Computed values

formula & space group & functional & result \\
\hline
AgBi2O2I3 & No. 139 & r²SCAN+rVV10 & modulus of elasticity in shear 19 GPa; elastic modulus (E) 49 GPa \\
Sr2Fe3O3Se2 & No. 55 & r2SCAN & average volume per atom 15.8 Å³/atom \\